{"compound": "substrate-free Hf0.5Zr0.5O2 film with a thickness of 8 cation layers, cut parallel to the (011) plane of the polar Pca21 crystal", "system": "peroxide-forming O adatoms at a coverage of 3 per 37 Å² on each side, polar axis along [001], Hf and Zr on alternating planes", "method": "PBEsol on r2SCAN+rVV10 geometries", "remark": "not checked against measurements; includes the effect of the field from its faces' net charge; the bare film is only metastable", "ΔE per O added as peroxide (from bare film + O2, ΔE < 0 favourable) [eV]": 0.318}
{"compound": "unsupported 6-cation-layer ZrO2 (001) slab cleaved from the antipolar Pbca phase", "system": "reference cell for hkl: 10.1 × 5.3 × 5.1 Å, O → NH substitutions per face: 2 per 53 Å²", "method": "one-shot HSE06 on r2SCAN+rVV10 orbitals and geometries", "remark": "not checked against measurements; the bare film is only metastable", "substitution energy relative to the clean slab, per O replaced by NH, with NH3 as reactant and H2O as by-product (negative if exothermic) [eV]": 1.046}